* CdHg₂STe₂ in #8: PET-MAD-S 1.6 (machine-learned potential) (remark: without LO-TO splitting) top optical phonon 253 cm⁻¹
* C₆MoRuSi₄ in #156: r2SCAN (remark: without LO-TO splitting) top optical phonon 816 cm⁻¹